Computed values

Compound, Symmetry, Case, Functional, Remark, Surface energy σ [J/m²]
tetragonal Ta3TiC4, "I4/mmm, No. 139", "(100) slab, 11.0 Å slab", DFT-LDA, doubtful: it includes the strain energy of another functional's geometry, 2.20
monoclinic Ta5WC6, "C2/m, No. 12", "(100) slab, 14.1 Å slab", optPBE-vdW, doubtful: it includes the strain energy of another functional's geometry, 3.19
cubic PdAl2, "Fm-3m, No. 225", "(110) slab, 14.6 Å slab", PET-OMat-S (machine-learned potential), -, 1.13
tetragonal TaWSi4, "P4/mmm, No. 123", "(110) slab, 9.1 Å slab", PET-OMat-S (machine-learned potential), -, 2.03
orthorhombic ZrNi5B2, "Immm, No. 71", "(100) slab, 8.4 Å slab", DFT (PBEsol), -, 2.75
orthorhombic MoInO4, "Cmmm, No. 65", "(010) slab, 10.2 Å slab", DFT (PBEsol), doubtful: the cell isn't fully relaxed, 0.58
cubic TiW2Mn, "F-43m, No. 216", "(110) slab, 8.6 Å slab", MACE-MPA-0 (machine-learned potential), -, 2.65
trigonal CuZnTe2, "P3m1, No. 156", "(11-20) slab, 8.3 Å slab", r²SCAN+rVV10, doubtful: it includes the strain energy of another functional's geometry, 0.48